Calculated properties

KLi2Sb in Pmmn by r²SCAN+rVV10 → calculated energy band gap 1.39 eV
BiSrRbO₃ in No. 173 by DD-r²SCANH with spin-orbit coupling → calculated energy band gap 5.84 eV
K2PdS2 in Immm by HSE → calculated energy band gap 2.24 eV
Th₃C₂Te in No. 164 by GGA-PBEsol → calculated energy band gap 0.00 eV